DFT (r2SCAN) predicts that orthorhombic RbFe₂S₃ [Cmcm] has a highest phonon frequency of 415 cm-1, a highest longitudinal phonon frequency at gamma of 413 cm-1, a mean phonon frequency of 197 cm-1, a Debye temperature of the mean phonon frequency of 378 K, a widest phonon gap of 75 cm-1 and a zero point energy of 36.7 meV/atom.

DFT (r2SCAN) predicts that orthorhombic BiIn₂SbO₈ [Cmmm] (T = 300 K) has a frequency below which heat is carried in 100 nm grains (50%) of 104 cm-1 and a frequency below which heat is carried in 100 nm grains (90%) of 241 cm-1.